Computed values

1. the gas-phase reaction Hf(CH3)2Cp2 + HOSiH2OSiH2OH → Hf(OSiH2OSiH2OH)(CH3)2Cp + CpH, second reactant: a molecular model of a pair of neighbouring silanols; surface modeled: silica: ωB97X-D3(BJ) (remark: the new group bends back onto the metal, which a surface may not allow) distance between the newly bonded H and O atoms in the first product 0.96 angstrom, Mayer's bond order for the new hydrogen-oxygen bond in the first-listed product 0.90